{"formula": "CaZn5O6", "sg": "P3m1", "case": "neutral O vacancy (site 2 of 6), 36-atom cell", "xc": "r2SCAN+D3(BJ)-ATM", "calculated widest band gap in the vicinity of the Fermi level [eV]": 1.210, "calculated electronic gap between occupied and empty levels [eV]": 1.210}